DFT results

Task: estimate the DFT-r2SCAN result for a (10-10) slab of Hf3GeC2 in P6_3/mmc.
Answer: E_vac − E_F 3.81 eV